Simulation summary

* monoclinic (P21/c) HfO2 with Ce on 6.25% of the cation sites, clamped to the polar phase's (001) plane at +2% biaxial strain, in its own lowest orientation, one quasi-random Hf30Ce2O64 cell: r2SCAN+rVV10 ρ 9.880 g cm⁻³, effective infrared-active mode frequency 337 cm-1
* NiSi (space group Pnma), randomly placed Si vacancies, 3.1 per 100 lattice sites, or 6% of the Si sites: PBEsol (remark: a cell changed shape, which a film might not allow) mass density 6.08 g cm⁻³, volumetric strain with respect to the ideal crystal with an equal number of sites (error bar of at least 0.5 percentage points) -1.9 %